Calculated properties

## pristine InP(110), recoil ejection of In from the surface, In atom 0.64 Å below the topmost atom, with 3 In-P bonds to the surface, recoil along the outward surface normal, 1.47 nm² cell, 0 K
r²SCAN results
average In-P bond length to the surface before the kick: 2.51 Å
initial Bader charge of the In recoil atom: 0.84 e
average QTAIM charge of the P atoms directly bonded to it before the impulse: -0.84 e